First-principles data

| crystal | symmetry | theory | temperature derivative of thermal pressure in the a direction at room temperature [MPa/K] | b-axis thermal pressure coefficient at room temperature [MPa/K] | thermal pressure coefficient along the c axis at room temperature [MPa/K] |
|---|---|---|---|---|---|
| alpha-cristobalite SiO2 | P41212 | r²SCAN | 0.26 | 0.26 | 0.69 |
| ThCr2Si2-type SrCo₂Si₂ | - | r²SCAN | 3.1 | 3.1 | 1.7 |